Simulation summary

1. reaction Si2Cl6* → 2 SiCl3* on Ni/Si-terminated NiSi(111) precovered with 1.9 (Cp) per nm², 1.54 nm² cell: RPBE//rev-vdW-DF2 (remark: the barrier may be too low, as DFT didn't follow the whole path; DFT didn't follow the whole path) apparent activation barrier, referenced to the gas-phase reactant 1.91 eV
2. non-crystalline In–Ga–Zn oxide with [In]:[Ga]:[Zn] = 2:3:1, Ga atom (bonded to 5 O at 1.84 to 2.29 Å) (the higher in coupling of 2 such), defect-free, quenched sample 7: r2SCAN (remark: such values missed their lab check; a learned potential made the glass) ⁷¹Ga C_Q 18.3 MHz, quadrupole asymmetry parameter η 0.60
3. hexagonal GaN, Zn_Ga–Cd_Ga center, charge -1, spin 1/2, about C1 symmetry, nucleus: Zn with 4 N at 2.00 to 2.02 Å, part of the defect, 2.01 Å from the atom with the most spin: r²SCAN on HSE06 geometries (remark: the isotropic part lacks core polarization) isotropic part of the zinc-67 hyperfine coupling -29.8 MHz, axial component (A∥ − A_iso)/2 of the ⁶⁷Zn hyperfine tensor -5.13 MHz
4. non-crystalline In–Ga–Zn oxide with [In]:[Ga]:[Zn] = 5:1:3, Ga atom (bonded to 4 O at 1.79 to 1.87 Å), defect-free, quenched sample 5: HSE06 on r²SCAN geometries (remark: such values missed their lab check; a learned potential made the glass) ⁷¹Ga C_Q 8.2 MHz
5. aqueous oxidation of the Si-Si bond of SiH(OSiH3)2-SiH3 (a cluster model of silicon's native oxide) by ClO⁻, 3 further explicit waters, etchant at 1 mol/L, multistep oxidation: r²SCAN-D4/SMD//B3LYP-D4 (remark: this method missed its lab check; the change with temperature is unreliable; only the oxidant's O transfer was searched, and its Cl transfer may be much faster) log10 of the pseudo-first-order Eyring rate constant per bond in s⁻¹ at 80 °C and 1 mol/L etchant 6.0
6. zinc-blende Si0.5Ge0.5, Zn_Si defect, an ordered alloy, net spin 1 μB at charge -1 and 0 μB at charge -2: DD-r²SCAN + one-dimensional multiphonon theory with HSE06 coupling (remark: from an extrapolated curve; other routes probably dominate; such values missed their lab check badly, and real capture can be far faster) σp(T = 300 K) for direct multiphonon capture of a hole at a defect of charge -2 2.5e-20 cm²
7. monoclinic ZrO2 (P21/c), Sc on Zr's site next to a vacancy of O, charge 0, spin 1/2, on the O site with 3 Zr at a mean 2.09 Å, about C1 symmetry, nucleus: Zr with 7 O at 2.06 to 2.27 Å, 3.4 Å from the atom with the most spin: PBEsol on HSE06 geometries (remark: hardly checked against measurements for such a metal; the orbital term is left out, and may be large; the isotropic part lacks core polarization) ⁹¹Zr anisotropic hyperfine coupling constant b (A∥ = a + 2b) -0.40 MHz
8. amorphous Si3N4 slab bearing 4.3 NH2 and 4.3 NH per square nanometer of surface, etch step (*N)SiF3 + H2O(g) → *NH + SiF3(OH)(g) (H2O breaking the last Si-N back bond; once the site has reacted with 2 HF), at the Si that starts bonded to F at 1.57, F at 1.58, F at 1.59 and N at 1.68 Å, whose 1.68 Å bond breaks, 1.16 nm² cell: r²SCAN+rVV10 (remark: its edge-sharing tetrahedra may be unusually reactive; one patch of a glass that a learned potential made; one site of one small amorphous model; the reference surface relaxed to a lower form; the surface is metastable, as it has a lower form) theoretical electronic gap of the thin product slab (surface states included, no gas-phase products present) 4.03 eV
9. non-crystalline In–Ga–Zn oxide with [In]:[Ga]:[Zn] = 3:1:2, nearest metal to an H on metal at an O vacancy holding two H (charge 0): r2SCAN (remark: such values missed their lab check, which had only other elements; a learned potential made the glass; some sites include a lasting rearrangement of the glass) mean magnitude of the ¹¹⁵In quadrupolar coupling constant C_Q over 8 sites where that atom is In 196 MHz, ¹¹⁵In quadrupole coupling e²qQ/h (C_Q), smallest magnitude among 8 sites occupied by In 103 MHz, unsigned quadrupolar coupling C_Q of the ¹¹⁵In nucleus, greatest value among 8 sites where the species is In 283 MHz, 1σ variation over 8 In sites in the unsigned ¹¹⁵In NMR quadrupolar coupling C_Q 56 MHz, mean magnitude of the nuclear quadrupole coupling constant C_Q of ¹¹⁵In over the 3 sites bonded to 4 O and 1 H 187 MHz, mean magnitude of the nuclear quadrupole coupling constant C_Q of ¹¹⁵In over the 3 sites bonded to 5 O and 1 H 224 MHz
10. layered hexagonal BeO alloyed with Zn (16.7% of the cation sublattice), flat layers imposed, stress-free, one quasi-random Be40Zn8O48 cell: r²SCAN+rVV10 cell volume normalized per cation site 17.19 Å^3, lattice constant ratio (c/a) 1.832
11. Si vacancy containing 4 H atoms close to the interface between Si3N4 and the underlying Si(001), 1.2 Å into the Si from interface 1: HSE06 (remark: one site in one model; the defect moves or rebonds away from this site; includes a wider rearrangement of the stack; not checked against measurements) EB (positive = exothermic binding) from 4 atomic H, same charge +1 on both sides of the reaction 12.41 eV
12. C on Si's site near the interface of SiO2 on 4H-SiC(1-100), 0.3 Å into the 4H-SiC from interface 2, at a site bonded to 3 C + 1 O: HSE06 (remark: one site in one model; one charge is only metastable; this method missed its lab check) E(0/-1) − EV in terms of the 4H-SiC valence band edge 3.60 eV, EC − ε(0/-1) of 4H-SiC -0.46 eV, thermodynamic transition level ε(0/-1) relative to the valence band maximum of amorphous SiO2 6.09 eV, E_CBM(a-SiO2) − ε(0/-1) 1.38 eV, E(0/-2) − EV in terms of the 4H-SiC valence band edge 3.54 eV, EC − ε(0/-2) of 4H-SiC -0.41 eV
13. Lu2Au2In (P4/mbm), (110) top surface, current in that plane and perpendicular to [001], single crystal with fully diffuse surfaces: RPBE + a Boltzmann size-effect model (remark: not checked against measurements; its bulk resistivity comes from a calculation that missed its lab check; the phonons aren't converged; the lattice has imaginary phonons at 295 K in one or more functionals) electrical resistivity as a 5 nm thin film at 295 K 80.0 μΩ-cm, electrical resistivity as a 10 nm thin film at 295 K 68.8 μΩ-cm, electrical resistivity as a 20 nm thin film at 295 K 62.0 μΩ-cm
14. the aqueous cleavage of the Ge-Ge bond of GeH-Ge at a corner of a ten-atom cage cut from germanium and capped with H, as on a (111) face (a cluster model of germanium) by HF, 3 further explicit waters, etchant at 1 mol/L, an alternative to the lowest path found, direct path with no adduct: ωB97M-V/C-PCM//B3LYP-D4 (remark: this method missed its lab check; rough, as a constrained structure stands in for a saddle; ωB97M-V's barriers for Ge and SiGe are far above those from measured etch rates) effective activation Gibbs energy at 25 °C (maximum rise above the lowest preceding minimum, reactants included) 216.2 kJ mol⁻¹
15. missing oxygen atom near the interface of o-HfO2(100) on a-SiO2, 0.6 Å into the amorphous SiO2 from interface 1, at a site bonded to 1 Hf + 1 Si: HISS (remark: one site in one model; the carrier is trapped on other atoms nearby; not converged with the cell's size; the same calculation in HSE06 missed its lab check) effective correlation energy U_eff at charge state -1 -0.38 eV
16. gaseous Ru(NH2)(hfac)(CO)2, name: amidodicarbonyl(hexafluoroacetylacetonato)ruthenium: ωB97X-D3(BJ) E_ZPE 3.073 eV
17. oxygen vacancy in amorphous InGaZnO4 (cooling rate 270 K/ps), 168-atom sample no. 2: r²SCAN + transition-state theory (remark: a learned potential made the glass; not checked against measurements; corrected for the glass's own relaxation) log10 D (cm²/s) at 100 °C, EF at the CBM, with trapping in charge state 0 -18.3, log10 D (cm²/s) at 200 °C, EF at the CBM, with trapping in charge state 0 -14.5, log10 D (cm²/s) at 300 °C, EF at the CBM, with trapping in charge state 0 -12.1
18. clean (0001) surface of ruthenium, band of the antisymmetric Ru-O stretch of O bonded to three Ru (3 modes per cell) at the reacting site after the step RuO4 → RuO3* + O*, 1.0 nm² cell: PBEsol (remark: such values missed their lab check in r2SCAN+rVV10; the product may have lower forms) intensity-weighted band centre (harmonic) 424 cm⁻¹
19. substitutional Ni on Si sites at the (113) twin boundary of C54-TiSi2, substituting for Si 1.8 Å from the boundary plane, one solute atom per 0.72 nm², with a the shortest axis and c the longest: r2SCAN (remark: not checked against measurements) E_seg vs. substitutional solute in bulk TiSi2 (E_seg < 0: segregation favored) -0.70 eV
20. amorphous Ta2O5 with a surface OH density of 4.7 nm⁻², C atom (in C8H20N2OTa; bonded to 2 H, N and C; C-N 1.47 Å, C-C 1.52 Å) of the adsorbed product of the step O-Ta(NtBu)(NEt2)2* + H2O → O-Ta(NtBu)(NEt2)(OH)* + HNEt2 (earlier: Ta(NtBu)(NEt2)3 binds at O-H and loses NEt2 as HNEt2), coverage 0.79 per nm²: HSE06 ΔSCF on r²SCAN+rVV10 geometries (remark: not checked against measurements; one small patch, and a learned potential made the glass; the surface is metastable, as it has a lower form; the product may have lower forms) core-level C 1s binding-energy shift (relative to C bonded to 2 H, N and C in gaseous Ta(NtBu)(NEt2)3, a mean over 6 such atoms) -0.02 eV
21. silicon interstitial close to the SiO2/Si3N4 interface, 2.3 Å into the amorphous Si3N4 from interface 1, bonded to 2 N at charge +2, bonded to 1 N + 3 Si at charge -2: HISS (remark: one site in one model; shallow levels aren't counted; includes a wider rearrangement of the stack; its rebonding leaves an atom further out short of a bond; the defect moves or rebonds away from this site) stable charge state at the a-Si3N4 VBM 2 e, thermodynamically stable charge state for EF at the a-Si3N4 CBM -2 e
22. HfB2 (P6/mmm), Nb_Hf defect, rich limits set by the pure elements or spontaneous vacancies, ignoring other compounds: r2SCAN (remark: not checked against measurements; may not be converged with the cell's size) solution energy of Nb under Hf-rich conditions, relative to bulk Nb 0.89 eV, solution energy of Nb under B-rich conditions, relative to bulk Nb -2.32 eV
23. monoclinic HfO2 (P21/c), Sr on Hf's site next to Ta on Hf's site, in its lowest form at each charge: DD-r²SCAN (remark: the supercell may bias an open shell's anisotropy; not checked against measurements) lowest diagonal component of the elastic dipole tensor in its principal axes, for charge state -2 and a Fermi level at the valence band edge (positive if it swells the crystal) 11.1 eV, second-largest principal value of the elastic dipole tensor Pij at q = -2 with the Fermi level at the valence band edge (positive sign for expansion) 15.4 eV, largest elastic dipole eigenvalue at charge -2, Fermi energy at the valence-band maximum (positive if the lattice expands) 24.6 eV
24. monoclinic (P21/c) Hf0.5Zr0.5O2 with Al on 3.12% of the cation sites and H on 1.56% of the anion sites, stress-free, one quasi-random Zr16Hf15AlO63H cell: r2SCAN (remark: not checked against measurements) smallest of the three pseudocubic lattice parameters 5.133 Å, intermediate pseudocubic lattice parameter 5.184 Å, maximum pseudocubic lattice parameter 5.323 Å
25. MgZnO2 (Pmc2₁) with 12.5% Al substitution for Zn (2.6×10²¹ cm⁻³), ordered alloy, periodic array of neutral dopants, at the undoped r2SCAN lattice, no spin-orbit coupling: LAK on r²SCAN geometries (remark: the same calculation in HSE06 missed its lab check) Fermi level with the valence band maximum set to zero 4.400 eV, upward shift of the absorption onset energy 1.572 eV, optical effective mass of electrons m*_opt 0.603 m_0, unscreened Drude plasma energy 2.46 eV
26. two-layer WSSe stack with atomic planes Se, W, S, S, W, Se from bottom to top, in AbA AbA stacking, at +2% biaxial strain, sites lettered from the bottom, anions in capitals: HSE06-D3(BJ) on r²SCAN+rVV10 geometries (remark: not checked against measurements; sensitive to the layer spacing, which this method didn't relax) total energy minus that of the AbA BcB stacking sequence 137.35 meV per unit cell
27. second transition state in the aqueous oxidation of the Si-H bond of SiH(NH2)2-H (a cluster model of hydrogen-rich nitride or polysilazane) by H2O2, 3 further explicit waters, etchant at 1 mol/L, multistep oxidation; at this point: 2 H transfers: ωB97M-V/SMD//B3LYP-D4 bond order (Wiberg) of the Si–H linkage to the departing fragment 0.87, net atomic charge of the silicon centre from intrinsic atomic orbitals 1.25 e, IAO charge on the leaving H -0.21 e
28. Rh(CH3C(O)CHC(CH2)O)(acac)2 adsorbed on Rh(100), acac: acetylacetonate: rev-vdW-DF2 net atoms-in-molecules (AIM) charge of the adsorbate -1.36 e, work function change upon adsorption at one adsorbate per 1.82 nm² -1.02 eV, wavenumber of the stiffest harmonic adsorbate mode 3081 cm⁻¹
29. hydroxylated anatase TiO2(001) at a terminal OH coverage of 4.7 nm⁻², Mo atom (bonded to 6 F, and to O of the surface) of intact adsorbed MoF6, coverage 0.78 per nm²: HSE06 ΔSCF on r²SCAN+rVV10 geometries (remark: not checked against measurements; the real surface's full reconstruction is left out; at best metastable, as a reacted form is lower; less sure, as electrons probably drifted into a level that the hole pulls down; less sure for a transition metal in a compound) ΔBE(Mo 3d5/2) vs. gas-phase MoF6 (reference Mo bonded to 6 F) -3.23 eV
30. otherwise clean AlN(11-20), reaction NH3(g) + C2H5* → NH2* + C2H6(g) (exchange with a surface group; the molecule's H atom bonds to the surface group's C atom, and the rest of the molecule stays on the surface) at a surface Al atom, a neighbouring N bears H, 1.07 nm² cell: r²SCAN+rVV10 (remark: not checked against measurements) E(pre-reaction complex) − E(surface) − E(gas-phase reactant) -1.78 eV, energy of the separated products relative to the separated reactants -1.01 eV
31. zinc-blende ZnTe, V_Zn defect, net spin 0 μB at charge 0 and 1 μB at charge -1: DD-r²SCAN (remark: the spin is unsure) (0/-) CTL above the VBM 0.24 eV, (0/-) CTL below the CBM 2.26 eV
32. aqueous oxidation of the Si-Ge bond of Si(OH)-Ge at a corner of a ten-atom cage cut from silicon and capped with H, as on a (111) face, with Si elsewhere (a cluster model of SiGe) by HO2⁻, 3 further explicit waters, etchant at 1 mol/L, multistep oxidation: ωB97M-V/SMD//B3LYP-D4 (remark: this method missed its lab check; ωB97M-V's barriers for Ge and SiGe are far above those from measured etch rates) gas-phase electronic contribution to the activation free energy at 25 °C 23.4 kJ mol⁻¹, continuum solvation contribution to ΔG‡ at 25 °C 9.7 kJ mol⁻¹, vibrational zero-point term in the activation Gibbs energy at T = 25 °C -0.1 kJ mol⁻¹, ΔH_therm contribution to ΔG‡(25 °C) -3.0 kJ mol⁻¹, −TΔS‡ at 25 °C 10.2 kJ mol⁻¹